DFT results

Crystal	Symmetry	Case	Functional	Electron deformation potential [eV]
Y2TeS2	Immm	-	strained cells' levels (r2SCAN, without spin-orbit coupling)	3.9
monoclinic Ag3VO4	-	-	strained cells' levels (r2SCAN, without spin-orbit coupling)	2.8
BaIn4Se7	Pmn2_1	-	strained cells' levels (r2SCAN, without spin-orbit coupling)	1.5
CuTaO3	C2/m	temperature: 300, bands: hse06, carriers: electrons, doping: 19	strained cells' levels (r2SCAN, without spin-orbit coupling)	2.0
CaBi2Se4	R-3m	temperature: 900, bands: hse06, carriers: electrons, doping: 19	strained cells' levels (r2SCAN, without spin-orbit coupling)	3.6
La3AlTe6	Cmc2_1	-	strained cells' levels (r2SCAN, without spin-orbit coupling)	2.0
CaCu2S2	P-3m1	-	strained cells' levels (r2SCAN, without spin-orbit coupling)	5.7
Ga4SnSb2Te	I-42m	-	strained cells' levels (r2SCAN, without spin-orbit coupling)	8.1
AgGaTeSe	I2_12_12_1	-	strained cells' levels (r2SCAN, without spin-orbit coupling)	5.5
Ga4GeSb2Te	I-42m	-	strained cells' levels (r2SCAN, without spin-orbit coupling)	6.5
AgZnGaS3	I-42d	temperature: 600, bands: hse06, carriers: electrons, doping: 19	strained cells' levels (r2SCAN, without spin-orbit coupling)	6.1
Bi2SnS4	R-3m	-	strained cells' levels (r2SCAN, without spin-orbit coupling)	4.1